Relaxed structures from a DFT study of the reaction AsH2C(CH3)3(g) + Cl* → AsHC(CH3)3* + HCl(g) (exchange with a surface group; the molecule's H atom bonds to the surface group's Cl atom, and the rest of the molecule stays on the surface) at a surface Al atom on otherwise clean AlAs(110)

They can include metastable forms and reference structures, such as a clean host or a free molecule. Learned potentials proposed many of the starting structures, and made any amorphous part.

A slab (Al30As30ClH13), relaxed in r2SCAN+rVV10 with the first 24 atoms held:
74
Lattice="12.0183 0 0 0 11.331 0 0 0 27.5" pbc="T T F"
H 0 0.912 6
H 4.006 0.912 6
H 8.012 0.912 6
H 2.003 3.366 6.041
H 6.009 3.366 6.041
H 10.015 3.366 6.041
H 0 6.578 6
H 4.006 6.578 6
H 8.012 6.578 6
H 2.003 9.031 6.041
H 6.009 9.031 6.041
H 10.015 9.031 6.041
Al 0 0 7.29
Al 4.006 0 7.29
Al 8.012 0 7.29
As 2.003 4.249 7.29
As 6.009 4.249 7.29
As 10.015 4.249 7.29
Al 0 5.665 7.29
Al 4.006 5.665 7.29
Al 8.012 5.665 7.29
As 2.003 9.915 7.29
As 6.009 9.915 7.29
As 10.015 9.915 7.29
As -0.001 1.344 9.32
As 4.007 1.343 9.321
As 8.01 1.35 9.313
Al 2.005 2.755 9.253
Al 6.007 2.764 9.268
Al 10.014 2.761 9.268
As 0 7.02 9.311
As 4.008 7.005 9.327
As 8.011 7.01 9.32
Al 2.012 8.427 9.27
Al 6.006 8.425 9.267
Al 10.01 8.426 9.264
As 2.007 4.18 11.259
As 6.01 4.158 11.295
As 10.011 4.164 11.299
Al 4.023 5.597 11.323
Al 8.005 5.593 11.303
Al 12.009 5.59 11.277
As 2.006 9.811 11.311
As 6.016 9.815 11.299
As 10.004 9.823 11.29
Al 4.013 11.238 11.291
Al 12.016 11.236 11.287
Al 8.008 11.26 11.287
Al 2.015 2.714 13.231
As 4.031 1.347 13.299
As 8.003 1.376 13.283
As 12.006 1.355 13.289
As 4.016 6.982 13.336
As 8.002 7.012 13.321
As 12.014 7.059 13.265
Al 6.006 2.822 13.387
Al 10.009 2.787 13.367
Al 2.046 8.444 13.402
Al 5.989 8.446 13.383
Al 9.99 8.459 13.368
Al 11.846 5.264 14.838
Al 0.004 10.827 14.831
Al 8.006 10.858 14.832
Al 7.973 5.163 14.893
Al 4.011 10.824 14.855
As 2.032 4.272 15.158
Al 4.198 5.575 15.352
As 6.016 3.966 15.535
As 9.982 3.975 15.542
As 1.998 9.678 15.53
As 6.023 9.678 15.516
As 10.009 9.683 15.499
H 1.86 3.328 16.321
Cl 4.01 6.716 17.133

A slab (Al30As31C4ClH24), relaxed in r2SCAN+rVV10 with the first 24 atoms held:
90
Lattice="12.0183 0 0 0 11.331 0 0 0 27.5" pbc="T T F"
H 0 0.912 6
H 4.006 0.912 6
H 8.012 0.912 6
H 2.003 3.366 6.041
H 6.009 3.366 6.041
H 10.015 3.366 6.041
H 0 6.578 6
H 4.006 6.578 6
H 8.012 6.578 6
H 2.003 9.031 6.041
H 6.009 9.031 6.041
H 10.015 9.031 6.041
Al 0 0 7.29
Al 4.006 0 7.29
Al 8.012 0 7.29
As 2.003 4.249 7.29
As 6.009 4.249 7.29
As 10.015 4.249 7.29
Al 0 5.665 7.29
Al 4.006 5.665 7.29
Al 8.012 5.665 7.29
As 2.003 9.915 7.29
As 6.009 9.915 7.29
As 10.015 9.915 7.29
As 0.001 1.344 9.32
As 4.008 1.336 9.325
As 8.009 1.351 9.314
Al 2.009 2.752 9.251
Al 6.003 2.761 9.265
Al 10.014 2.758 9.266
As 0 7.021 9.309
As 4.008 7.005 9.329
As 8.011 7.011 9.318
Al 2.012 8.428 9.271
Al 6.006 8.426 9.267
Al 10.009 8.427 9.264
As 2.008 4.18 11.257
As 6.01 4.16 11.291
As 10.013 4.159 11.298
Al 4.023 5.598 11.327
Al 8.008 5.589 11.296
Al 12.009 5.588 11.272
As 2.006 9.815 11.307
As 6.016 9.815 11.299
As 10.002 9.828 11.289
Al 4.014 11.237 11.304
Al 12.017 11.238 11.288
Al 8.004 11.261 11.29
Al 2.029 2.705 13.22
As 0.001 7.069 13.248
As 4.03 1.328 13.303
As 7.998 1.371 13.294
As 12.01 1.354 13.295
As 4.013 6.989 13.342
As 8 7.012 13.307
Al 5.99 2.811 13.37
Al 10.007 2.776 13.362
Al 2.052 8.463 13.4
Al 5.988 8.452 13.383
Al 9.99 8.457 13.36
Al 11.833 5.278 14.811
Al 0.008 10.817 14.831
Al 8.002 10.836 14.832
Al 7.981 5.169 14.874
As 2.014 4.279 15.14
Al 4.021 11.014 15.116
Al 4.184 5.576 15.347
As 6.016 3.98 15.514
As 9.983 3.98 15.537
As 2 9.684 15.514
As 6.027 9.662 15.501
As 10.012 9.675 15.495
H 1.804 3.345 16.307
Cl 3.993 6.651 17.183
As 4.259 1.033 17.3
H 3.733 2.434 17.458
H 5.699 1.306 17.629
H 1.653 11.089 18.128
H 3.649 9.507 18.155
H 5.154 9.985 18.95
C 3.608 0.196 18.986
C 2.085 0.292 18.976
H 1.742 1.33 18.955
C 4.066 10.072 18.991
H 3.727 9.596 19.916
H 1.695 11.162 19.889
H 3.903 2.019 20.148
H 5.282 0.908 20.184
C 4.193 0.967 20.163
H 3.816 0.53 21.094

A slab (Al30As31C4ClH24), relaxed in r2SCAN+rVV10 with the first 24 atoms held:
90
Lattice="12.0183 0 0 0 11.331 0 0 0 27.5" pbc="T T F"
H 0 0.912 6
H 4.006 0.912 6
H 8.012 0.912 6
H 2.003 3.366 6.041
H 6.009 3.366 6.041
H 10.015 3.366 6.041
H 0 6.578 6
H 4.006 6.578 6
H 8.012 6.578 6
H 2.003 9.031 6.041
H 6.009 9.031 6.041
H 10.015 9.031 6.041
Al 0 0 7.29
Al 4.006 0 7.29
Al 8.012 0 7.29
As 2.003 4.249 7.29
As 6.009 4.249 7.29
As 10.015 4.249 7.29
Al 0 5.665 7.29
Al 4.006 5.665 7.29
Al 8.012 5.665 7.29
As 2.003 9.915 7.29
As 6.009 9.915 7.29
As 10.015 9.915 7.29
As 0.001 1.345 9.319
As 4.008 1.335 9.33
As 8.008 1.352 9.312
Al 2.01 2.751 9.251
Al 6.002 2.761 9.267
Al 10.015 2.757 9.264
As 0.001 7.021 9.309
As 4.008 7.004 9.329
As 8.011 7.01 9.318
Al 2.013 8.428 9.27
Al 6.006 8.426 9.265
Al 10.01 8.427 9.264
As 2.009 4.175 11.261
As 6.008 4.154 11.297
As 10.013 4.155 11.295
Al 4.023 5.594 11.325
Al 8.008 5.583 11.293
Al 12.009 5.583 11.268
As 2.006 9.819 11.304
As 6.016 9.821 11.292
As 10.003 9.833 11.288
Al -0.001 11.242 11.289
Al 4.013 11.243 11.316
Al 8.004 11.266 11.29
Al 2.034 2.706 13.232
As 12.015 7.066 13.238
As 4.03 1.319 13.334
As 7.998 1.376 13.296
As 12.013 1.355 13.301
As 4.013 6.994 13.333
As 8.003 7.011 13.297
Al 5.986 2.811 13.385
Al 10.01 2.778 13.364
Al 5.992 8.448 13.363
Al 2.045 8.458 13.388
Al 9.991 8.457 13.354
Al 11.834 5.283 14.811
Al 0.009 10.811 14.83
Al 8.007 10.835 14.825
Al 7.983 5.178 14.874
As 2.021 4.296 15.143
Al 4.016 10.972 15.129
Al 4.186 5.599 15.348
As 6.015 4 15.522
As 9.984 3.985 15.537
As 6.041 9.648 15.482
As 1.986 9.657 15.508
As 10.012 9.67 15.493
H 1.817 3.371 16.317
Cl 3.999 6.7 17.172
As 4.153 0.914 17.355
H 5.398 1.741 17.525
H 3.145 2.007 17.606
H 5.234 9.575 18.377
H 2.712 9.732 18.388
H 6.217 10.862 19.095
H 1.893 11.154 19.052
C 4.074 11.277 19.1
C 5.266 10.329 19.165
C 2.763 10.502 19.158
H 5.245 9.808 20.128
H 2.691 10.008 20.133
C 4.143 0.99 20.209
H 5.06 1.58 20.159
H 3.292 1.672 20.18
H 4.128 0.476 21.176

A slab (Al30As31C4ClH24), relaxed in r2SCAN+rVV10 with the first 24 atoms held:
90
Lattice="12.0183 0 0 0 11.331 0 0 0 27.5" pbc="T T F"
H 0 0.912 6
H 4.006 0.912 6
H 8.012 0.912 6
H 2.003 3.366 6.041
H 6.009 3.366 6.041
H 10.015 3.366 6.041
H 0 6.578 6
H 4.006 6.578 6
H 8.012 6.578 6
H 2.003 9.031 6.041
H 6.009 9.031 6.041
H 10.015 9.031 6.041
Al 0 0 7.29
Al 4.006 0 7.29
Al 8.012 0 7.29
As 2.003 4.249 7.29
As 6.009 4.249 7.29
As 10.015 4.249 7.29
Al 0 5.665 7.29
Al 4.006 5.665 7.29
Al 8.012 5.665 7.29
As 2.003 9.915 7.29
As 6.009 9.915 7.29
As 10.015 9.915 7.29
Al 2.009 2.749 9.246
As 0.001 1.342 9.321
As 4.008 1.334 9.33
As 8.009 1.353 9.312
Al 6.002 2.762 9.267
Al 10.016 2.757 9.265
As 0 7.023 9.307
As 4.008 7.005 9.329
As 8.01 7.009 9.319
Al 2.013 8.43 9.274
Al 6.006 8.426 9.264
Al 10.008 8.427 9.264
As 2.008 4.179 11.247
As 6.009 4.156 11.297
As 10.015 4.157 11.297
Al 4.023 5.596 11.325
Al 8.009 5.584 11.296
Al 12.01 5.588 11.268
As 2.006 9.816 11.314
As 6.015 9.82 11.29
As 9.999 9.829 11.288
Al 4.012 11.241 11.317
Al 12.016 11.237 11.291
Al 8.004 11.265 11.288
Al 2.027 2.708 13.211
As 12.016 7.075 13.239
As 4.029 1.329 13.326
As 7.999 1.374 13.293
As 12.012 1.352 13.299
As 4.013 6.991 13.336
As 8.001 7.004 13.307
Al 5.99 2.811 13.383
Al 10.009 2.776 13.363
Al 5.992 8.446 13.36
Al 2.05 8.464 13.411
Al 9.987 8.458 13.358
Al 11.823 5.285 14.8
Al 0.017 10.815 14.837
Al 8.012 10.835 14.822
Al 7.971 5.164 14.882
As 2.009 4.298 15.11
Al 4.021 10.989 15.113
Al 4.187 5.582 15.342
As 6.008 3.973 15.532
As 9.982 3.982 15.537
As 6.043 9.647 15.478
As 1.999 9.673 15.533
As 10.018 9.674 15.494
H 1.79 3.351 16.261
Cl 3.987 6.662 17.174
As 4.354 0.58 17.514
H 1.528 1.677 17.577
H 3.447 3.459 17.706
H 5.751 1.058 17.811
H 4.438 10.587 18.226
H 1.579 0.273 18.65
C 1.818 1.337 18.574
C 3.638 3.085 18.712
C 3.291 1.61 18.861
H 4.686 3.281 18.942
H 1.202 1.874 19.301
H 3.025 3.674 19.402
C 3.673 1.107 20.248
H 3.416 0.056 20.384
H 4.739 1.234 20.446
H 3.125 1.688 20.998

A slab (Al30As31C4H23), relaxed in r2SCAN+rVV10 with the first 24 atoms held:
88
Lattice="12.0183 0 0 0 11.331 0 0 0 27.5" pbc="T T F"
H 0 0.912 6
H 4.006 0.912 6
H 8.012 0.912 6
H 2.003 3.366 6.041
H 6.009 3.366 6.041
H 10.015 3.366 6.041
H 0 6.578 6
H 4.006 6.578 6
H 8.012 6.578 6
H 2.003 9.031 6.041
H 6.009 9.031 6.041
H 10.015 9.031 6.041
Al 0 0 7.29
Al 4.006 0 7.29
Al 8.012 0 7.29
As 2.003 4.249 7.29
As 6.009 4.249 7.29
As 10.015 4.249 7.29
Al 0 5.665 7.29
Al 4.006 5.665 7.29
Al 8.012 5.665 7.29
As 2.003 9.915 7.29
As 6.009 9.915 7.29
As 10.015 9.915 7.29
Al 2.011 2.747 9.249
As 0.001 1.344 9.323
As 4.007 1.331 9.332
As 8.01 1.35 9.317
Al 6.001 2.755 9.265
Al 10.014 2.755 9.263
As 4.009 7.02 9.31
As 8.012 7.009 9.318
As 12.016 7.017 9.311
Al 2.003 8.433 9.271
Al 6.015 8.435 9.271
Al 10.01 8.432 9.269
As 6.009 4.142 11.305
As 10.007 4.14 11.305
As 2.005 4.167 11.263
Al 4.022 5.583 11.269
Al 8.008 5.579 11.289
Al 12.001 5.57 11.265
As 2.006 9.829 11.296
As 6.018 9.836 11.292
As 10.007 9.84 11.292
Al 0.001 11.253 11.305
Al 4.014 11.256 11.338
Al 8.007 11.274 11.306
Al 2.049 2.682 13.231
As 4.021 7.072 13.235
As 12.013 7.056 13.228
As -0.001 1.339 13.341
As 8 1.351 13.341
As 8.001 7.035 13.272
As 4.02 1.274 13.378
Al 5.97 2.755 13.379
Al 10.011 2.761 13.379
Al 2.009 8.492 13.389
Al 6.018 8.514 13.393
Al 9.997 8.469 13.361
Al 8.009 5.212 14.837
Al 4.21 5.313 14.827
Al 11.816 5.303 14.824
Al 0.016 10.777 14.88
Al 7.967 10.8 14.892
As 2.005 4.298 15.168
Al 3.978 11.116 15.405
As 6.048 3.998 15.545
As 9.976 3.992 15.549
As 1.996 9.621 15.511
As 10 9.65 15.508
As 5.985 9.651 15.529
H 2.11 3.334 16.333
As 3.761 1.369 17.291
H 5.255 1.486 17.535
H 3.724 9.603 18.1
H 1.483 10.809 18.155
H 5.154 10.343 18.827
C 3.367 0.252 18.933
C 4.072 10.234 18.921
C 1.854 0.065 18.999
H 1.331 1.024 19.011
H 3.867 9.701 19.858
H 1.59 10.857 19.916
C 3.839 1.077 20.127
H 4.92 1.226 20.111
H 3.361 2.058 20.154
H 3.586 0.554 21.057
